Simulation summary

formula  space group  case  method  remark  relative energy vs. the P-6m2 polymorph [meV/atom]
hexagonal Ag1 O2 Y1  #187  initial symmetry P3m1  WC  -  0.17
monoclinic InSe  C2/m  -  WC  doubtful: it includes the strain energy of another functional's geometry  7.04
cubic Ta1 Ti1  #221  -  r2SCAN  doubtful: it includes the strain energy of another functional's geometry  -22.27
moissanite-6H (SiC)  -  -  LDA  doubtful: it includes the strain energy of another functional's geometry  -571.3
trigonal Ga1 N2 Sc1  #156  -  PBEsol  -  -45.99
rhombohedral Ga1 Te1  #160  -  r2SCAN  doubtful: it includes the strain energy of another functional's geometry  -1.02
B2 TiCu  -  -  MACE-MPA-0 (machine-learned potential)  -  -155.7
hexagonal In1 S1  #194  -  PET-OMAD-S (machine-learned potential)  doubtful: it includes the strain energy of another functional's geometry  -1.40